Computed values

Sc5Co2Al4 (Pbam)
functional: DFT (r2SCAN)
formation energy: -0.5 eV per atom

rhombohedral rubidium potassium zinc phosphide (Rb2K2ZnP2) (R-3m, rhombohedral)
functional: r2SCAN+rVV10
formation energy: -0.5 eV per atom

hexagonal Hf2V3Fe intermetallic (P63/mmc, hexagonal)
functional: DFT (r2SCAN)
formation energy: -0.1 eV per atom

LaGd(PO4)2 (I-4m2)
functional: DFT (r2SCAN)
formation energy: -3.2 eV per atom